Computed values

At the r2SCAN+rVV10 level, a (001)-oriented zinc antimony nitride surface (Cc, #9) (remark: may be polar) shows a surface energy per unit area of 1.66 J/m2.
At the r²SCAN level, a (10-10)-oriented tungsten tetraboride surface (P63/mmc, #194) shows a surface energy per unit area of 2.97 J/m2.
According to r²SCAN, Ta3BiO9 (P21/m, #11) has a shear modulus G of 83 GPa and an elastic modulus (E) of 202 GPa.
At the r2SCAN+rVV10 level, a (110)-oriented ordered Hg0.25Cd0.75Te surface (I-42m, #121) shows a surface energy per unit area of 0.34 J/m2.
At the r2SCANh level, Al5In6Cu12TlS24 (P1, #1) shows a cell volume per atom of 20.1 A^3/atom.
At the r²SCAN level, NiB48As8 (Cm, #8) shows an enthalpy of formation of -0.17 eV atom⁻¹.
According to r²SCAN, scheelite-type zirconium germanate (face: (1 0 1)) has an E_surf of the energetically most favourable (101) termination of 1.70 J/m2.
At the r2SCAN+rVV10 level, Nb3CsGe5 (P6/mmm, #191) shows a cell volume per atom of 21.1 A^3/atom.
According to r²SCAN, a (0001)-oriented Nb3CaO6 surface (P6322, #182) has a WF of 1.15 eV.
At the r2SCAN+rVV10 level, NiGaF7 (P21/c) shows an enthalpy of formation of -2.18 eV atom⁻¹.
At the RPBE level, a (0001)-oriented Ni2Fe surface (P-3m1, #164) (slab: large) shows a DFT-RPBE adsorption energy E_ads of O of 0.56 eV.
At the r²SCAN level, GaScO3 (C2/m, #12) (remark: without LO-TO splitting) shows a maximum zone-center phonon frequency (no LO-TO splitting) of 742 cm⁻¹.
At the the tool for HSE06 with many-body dispersion level, 2Ha-tantalum diselenide (scheme: MBD-FI, parts: layers) shows an E_exf (HSE06, no dispersion) of -2.9 meV/Å².
According to r²SCAN, a (321)-oriented Ag6Ba12Na surface (Im-3, #204) has a WF of 2.40 eV.
According to r²SCAN, GaNi14Co2Lu5Ca5Si3 (P-1, #2) has a ρ of 7.95 g cm⁻³, an energy relative to the most stable decomposition products of 89 meV atom⁻¹, a cohesive energy (E_coh) of 4.51 eV atom⁻¹ and a density of states at the Fermi energy of 0.57 per eV per atom.
At the r²SCAN level, the (010) surface of Ru3Nb5O16 (Cmm2) shows a WF of 5.42 eV.
At the r²SCAN level, AlPdRuSi (P4/mmm, #123) shows an enthalpy of formation of -0.64 eV atom⁻¹.
According to r2SCAN+rVV10, RbSrSb (P4/nmm) has a net magnetic moment μ of 0.00 μB/atom.
According to RPA, on RPBE's structures, the (11-20) surface of TiRh3Ga2 (P-3m1) (sites: 2) has an E_ads^RPA(CO) of -1.29 eV.
At the HSE level, MgHg4S5 (I-4m2) shows a calculated minimum direct band gap of 0.96 eV and a calculated band gap with SOC of 0.93 eV.
At the r²SCAN level, PbAl7Co6Mn2 (P4/nmm, #129) shows a maximum magnetic moment on an individual atom of 3.58 μ_B, a μ_0M_s of 0.00 T, a magnitude of the spin polarization at the Fermi level of 0.00 % and a magnetic energy difference ΔE = E_other − E_FM (lowest-energy other order) of -6 meV per magnetic atom.
At the HSE level, TiSr2GeO6 (P4/mmm, #123) shows a calculated minimum direct band gap of 3.84 eV and a calculated band gap with SOC of 3.32 eV.
At the r²SCAN level, a (001)-oriented NbTa3C surface (C2/m, #12) shows a r2SCAN molecular adsorption energy of H2O of -0.87 eV.
According to r²SCAN, a (21-30)-oriented Al2BeC2 surface (P63/mmc, #194) has a surface energy per unit area of 1.71 J/m2.